Li2LaInO4 (space group I-42m) | MACE-MPA-0 (machine-learned potential) | isotropic shear modulus μ (Hill approximation): 28.53 GPa | aggregate Young's modulus Y (VRH): 76.90 GPa | C11: 214.0 GPa | C12: 59.56 GPa | C13: 50.35 GPa | C33: 86.00 GPa
AlB2-type MnB2 | LDA | mean density of states in a window of roughly ±0.4 eV centred on E_F: 0.308 states/eV per atom | largest on-site spin moment: 2.177 μ_B [experimental value: ordered moment = 2.6 μB (for Mn, 77 K)]